Calculated properties

intermetallic Ag₈Cu (P-3m1, #164), neutral v_Cu center, 36-site supercell by DFT (PBEsol) => DOS near EF (about ±0.4 eV) 0.274 states/eV per atom
B₅P₂AsBi₂ (P1, #1) by DFT (PBEsol) => enthalpy of formation 0.2 eV per atom